DFT results

r2SCAN run on RbLiCd3O4 [Cm] (remark: doubtful: two programs disagree under PBEsol) finished: hole conductivity effective mass (directional harmonic mean) = 0.940 mₑ